GeO16Si6Sn [No. 5], +2% biaxial strain in (010), no Poisson relaxation
functional: GGA-PBEsol
electron effective mass m*: 0.84 m_e

AlInN2 [No. 156], uniaxial strain ε = -3% along [0001]
functional: DFT-LDA
electron effective mass m*: 0.16 m_e

HfZrSnO6 [P3m1], at 5 GPa
functional: GGA-PBE
electron effective mass m*: 0.72 m_e

Hf3N8Si3 [No. 6]
functional: WC
electron effective mass m*: 0.65 m_e

Ga2SeTe [No. 160]
functional: optB86b-vdW
electron effective mass m*: 0.10 m_e

O6Pb2TiZr [No. 38], uniaxial strain ε = +2% along [100]
functional: vdW-DF-C09
electron effective mass m*: 0.31 m_e

cinnabar (HgS) [No. 154]
functional: r²SCAN
remark: doubtful
electron effective mass m*: 0.62 m_e
measured: HgS (sphalerite, F-43m): electron mass 0.045 m_e

CoMnNb2Sb2 [No. 160]
functional: DFT-LDA
remark: doubtful: the gap is so narrow that the bands may be inverted
electron effective mass m*: 0.29 m_e

Hf2O6Sn [No. 164]
functional: GGA-PBEsol
electron effective mass m*: 0.58 m_e

BaSrHf2O6 [R3m]
functional: revTPSS
remark: doubtful
electron effective mass m*: 0.47 m_e

F6Pb2Zn [No. 139], under 7.5 GPa pressure
functional: optB88-vdW
electron effective mass m*: 0.98 m_e

CdTe2Zn [No. 156]
functional: GGA-PBE
electron effective mass m*: 0.06 m_e

GaN4Sc2Y [No. 12], uniaxial strain ε = -1.2% along [001]
functional: r²SCAN
electron effective mass m*: 0.30 m_e

Zn6SeTe5 [P3m1]
functional: r²SCAN
electron effective mass m*: 0.17 m_e

Au2BiGaO4 [No. 164]
functional: GGA-PBEsol
remark: doubtful: the gap is so narrow that the bands may be inverted
electron effective mass m*: 0.45 m_e

AlB3N4 [Imm2], at 6 GPa
functional: PBEsol+D3(BJ)
electron effective mass m*: 0.42 m_e

Al3GaSb2As2 [Fmm2]
functional: LAK
electron effective mass m*: 0.17 m_e

ClCsI2Pb [No. 47], under 4 GPa pressure
functional: GGA-PBEsol
electron effective mass m*: 0.31 m_e

IRb [No. 221], at the lattice parameters of CsI
functional: r²SCAN
electron effective mass m*: 0.32 m_e
measured: unstrained IRb (Fm-3m): electron mass 0.72 m_e (polaron mass, low temperature, cyclotron resonance)

S2SnZn [No. 160]
functional: r²SCAN
electron effective mass m*: 0.45 m_e

CsSrBr3 [Pnma], +2% biaxial strain in the (001) plane
functional: GGA-PBE
electron effective mass m*: 0.36 m_e

N2SiZn [No. 160]
functional: r²SCAN
electron effective mass m*: 0.24 m_e

bromargyrite (AgBr), +1% (111) biaxial strain
functional: GFN1-xTB (tight binding)
electron effective mass m*: 0.61 m_e
measured: unstrained AgBr (Fm-3m): electron mass 0.29 m_e (polaron)

Sc2AlN3 [R3]
functional: rVV10
electron effective mass m*: 0.82 m_e

MgO [No. 136], uniaxial strain ε = +2% along [001]
functional: GGA-PBE
electron effective mass m*: 0.35 m_e

GeO7SnY2 [No. 8], -1.5% (010) biaxial strain
functional: GGA-PBE
electron effective mass m*: 0.45 m_e

AlCu2InO4 [No. 12]
functional: GGA-PBEsol
electron effective mass m*: 0.51 m_e

Ba2O6PbTi [No. 225]
functional: GGA-PBE
electron effective mass m*: 0.37 m_e

PbGe3Se4 [Pm]
functional: r²SCAN+rVV10
remark: doubtful
electron effective mass m*: 0.50 m_e

Cr2MgO4 [No. 227], uniaxial strain ε = -2.4% along [111]
functional: GGA-PBEsol
remark: not the ground state
electron effective mass m*: 0.98 m_e

half-Heusler HfNiSi
functional: GGA-PBEsol
electron effective mass m*: 0.62 m_e

AsBaFZn [No. 129]
functional: GGA-PBE
remark: doubtful: the gap is so narrow that the bands may be inverted
electron effective mass m*: 0.21 m_e